{"formula": "unsupported (011) nanosheet comprising 4 cationic layers of m-Hf0.5Zr0.5O2 (P21/c)", "case": "layered order with Hf and Zr each on every other plane, no surface passivation", "xc": "one-shot HSE06 on r2SCAN+rVV10 orbitals and geometries", "remark": "not checked against measurements", "surface energy (mean of both faces) [J/m2]": 1.48, "energy relative to the bulk monoclinic (P21/c) phase [meV per cation]": 866.3}
{"formula": "unsupported (-111) nanosheet comprising 5 cationic layers of m-ZrO2 (P21/c)", "case": "bare slab subjected to a biaxial strain of +1.5%", "xc": "PBEsol on r2SCAN+rVV10 geometries", "remark": "not checked against measurements", "surface energy (mean of both faces, relative to the equally strained crystal) [J/m2]": 1.14, "energy relative to the bulk monoclinic (P21/c) phase without strain [meV per cation]": 349.3, "energy of the equally strained crystal that it was cut from relative to the bulk monoclinic (P21/c) phase without strain [meV per cation]": 23.9, "magnitude of the difference between its faces' vacuum levels [eV]": 0.00}
{"formula": "unsupported 12-cation-layer HfO2 (210) slab cleaved from the antipolar Pbca phase", "case": "indices based on a 10.0 × 5.2 × 5.0 Å unit cell, bare surfaces", "xc": "r2SCAN on r2SCAN+rVV10 geometries", "remark": "not checked against measurements", "surface energy (mean of both faces) [J/m2]": 1.80, "energy relative to the bulk monoclinic (P21/c) phase [meV per cation]": 385.8, "energy of the crystal that it was cut from relative to the bulk monoclinic (P21/c) phase [meV per cation]": 44.1, "magnitude of the difference between its faces' vacuum levels [eV]": 0.00}